DFT results

With LDA, we obtain for charge-compensated Lu-doped tetragonal Hf0.5Zr0.5O2 (P42/nmc) with Lu on 6.25% of cation sites and vacancies on 1.56% of O sites (0% biaxial strain relative to the polar phase's (111) plane, lowest-energy orientation for this phase, one Hf15Zr15Lu2O63 SQS cell) (remark: the same calculation in r2SCAN+rVV10 missed its lab check) an energy above the polar Pca2_1 film of 11.1 meV per formula unit.

Calculations on the aqueous conversion of [Bi(C10H12N2O8)(H2O)2]⁻ (dodecahedral, singlet, ligand bound by 2 amine N and 4 carboxyl O) to [Bi(C10H12N2O8)]⁻ (octahedral, singlet, ligand bound by 2 amine N and 4 carboxyl O) (balanced by liquid water; ligand, in any protonation state: ethylenediaminetetraacetate) with ωB97M-V/SMD//B3LYP-D4 with no outer waters (remark: not checked against measurements) yield a standard Gibbs energy difference (products − reactants) at 25 °C of -14.4 kJ mol⁻¹.